Simulation summary

Li3AgF6 in R3 by DFT-HSE06 => theoretical band gap 2.88 eV
Hg2ZnS3 in Cmc21 by r2SCAN+rVV10 => modulus of rigidity (G) 19 GPa, Young's modulus (Y) 52 GPa
ZnInPSe in R3m, (11-20) surface by r2SCAN+rVV10 => surface energy 0.69 J/m2
Sc2Zn in Cmcm by DFT-r2SCAN => cell volume per atom 20.5 Å³/atom
YPt2B in P6222 by DFT-r2SCAN => net magnetic moment μ 0.00 Bohr magnetons per atom
Ag2HgSiSeS3 in Pmn2_1 by DFT-r2SCAN => ΔE_f -0.39 eV atom⁻¹
Ca2Cu6P5 in I4/mmm by DFT-r2SCAN => bulk modulus 106 GPa
DyPdIn in P-62m, (30-32) surface by DFT-r2SCAN => E_vac − E_F 3.71 eV
angelellite (Fe4O3(AsO4)2) in P-1 by UppASD on a fit to orders in HSE06 => T_N used for spin dynamics 99 K
Rb2CaCl4 in I4/mmm by r2SCAN+rVV10 => ρ 2.56 g/cc, formation energy with respect to competing phases 25 meV per atom, cohesive energy per atom 3.82 eV atom⁻¹
Heusler Pd2HfAl in Fm-3m by DFT-r2SCAN => net magnetic moment μ 0.00 Bohr magnetons per atom
(101) HfFe6Ga6 surface in Immm by DFT-r2SCAN => surface energy 1.80 J/m2
Ni3CdGe2 in P6/mmm by DFT-r2SCAN => bulk modulus 142 GPa
PbMn2F6 in P-31m by DFT-r2SCAN => net magnetic moment μ 0.00 Bohr magnetons per atom
RbLiTe in P4/nmm by DFT-HSE06 => theoretical band gap 3.16 eV
DyFeC2 in Amm2 by DFT-r2SCAN => ΔE_f -0.30 eV atom⁻¹
Sr2TeF2 in I4/mmm, (103) surface by DFT-r2SCAN => ionization potential 3.41 eV
Ca2GaGeN in P21/m, (11-1) surface by DFT-r2SCAN => E_vac − E_F 3.26 eV
Sc2TeSe2 in C2/m by DFT-r2SCAN => cell volume per atom 26.3 Å³/atom
BaGdZn2Ge2 in P-3m1 by DFT-r2SCAN => modulus of rigidity (G) 45.9 GPa, Young's modulus (Y) 110 GPa
Sr3Fe2O5 in Immm by DFT-HSE06 => theoretical direct gap E_g^dir 2.31 eV
Ba2OTe in P4/nmm by r2SCAN+rVV10 => net magnetic moment μ 0.00 Bohr magnetons per atom
(100) pyrite-type magnesium ditelluride surface in Pa-3 by r2SCAN+rVV10 => surface energy 0.41 J/m2
orthorhombic mercury monoxide by AFQMC on cohesion (against r2SCAN) => cohesive energy correction ΔE_coh from AFQMC 0.02 eV atom⁻¹